{"compound": "cubic PbSn3Ba4O12", "space_group": "Im-3m", "method": "LDA", "computed energy band gap [eV]": 0.0}
{"compound": "orthorhombic NbScSr2O6", "space_group": "Amm2", "system": "biaxial ε_∥ = -1.5%, (010) plane", "method": "HSEsol", "remark": "doubtful: the step to a band edge, which was taken from another method's bands, may not hold here", "computed energy band gap [eV]": 2.6}
{"compound": "AlB3N4", "space_group": "C2/m", "method": "HSE06@PBE", "computed energy band gap [eV]": 4.1}
{"compound": "pyrochlore Y2Hf2O7", "space_group": "Fd-3m", "system": "at 8 GPa", "method": "HSE06@PBE", "computed energy band gap [eV]": 4.8}
{"compound": "triclinic SiGe3N4O2", "space_group": "P1", "method": "PBE0@PBE", "computed energy band gap [eV]": 5.3}
{"compound": "PbGe3Se4", "space_group": "Pm", "system": "+3% biaxial strain in the (001) plane, other dimensions held", "method": "GLLB-SC", "computed energy band gap [eV]": 1.8}
{"compound": "hexagonal Al3Zr10As3", "space_group": "P-62m", "system": "at the lattice parameters of Zr10Al3Sb3", "method": "GGA-PBEsol", "computed energy band gap [eV]": 0.0}
{"compound": "rhombohedral strontium nitride bromide", "space_group": "R-3m", "system": "at the lattice parameters of Ba2NBr", "method": "GGA-PBEsol", "computed energy band gap [eV]": 1.3}